Calculated properties

| formula | symmetry | system | method | remark | result |
|---|---|---|---|---|---|
| tetragonal barium chromium antimonide BaCrSb₂ | I4/mmm, No. 139 | -0.75% uniaxial strain along [001] | GGA-PBEsol | - | mean atomic volume 28.4 A^3/atom |
| alarsite (AlAsO₄) | - | - | GGA-PBE | - | electron effective mass 0.53 mₑ |
| hexagonal lithium calcium phosphide LiCaP | P6̄2m, No. 189 | +2% biaxial strain in the (0001) plane | GGA-PBEsol | - | out-of-plane strain normal to (0001) -0.868 % |
| L12 TaCo3 | Pm-3m | -1.5% biaxial strain in the (111) plane | GGA-PBEsol | doubtful | E_strain 10.22 meV per atom |